formula	space group	system	functional	result
hexagonal Al3Li2NiY3	P-62m	-	r2SCAN meta-GGA	calculated band gap 0.00 eV
monoclinic NiZr4Si4	C2/m	neutral silicon monovacancy (V(Si)) (10-fold site), 27-atom supercell, referenced to the pure elements	MACE-MPA-0 (machine-learned potential)	formation energy 3.03 eV